Simulation summary

Formula  Symmetry  Method  Result
La2Mg4PdAg  Amm2  r2SCAN  colour CIELAB (L*) 85; colour CIELAB (a*) 1; colour CIELAB (b*) 2; colour CIELAB (C*) 2
Ni2Ta4N  Fd-3m, #227  r2SCAN  formation energy -0.68 eV per atom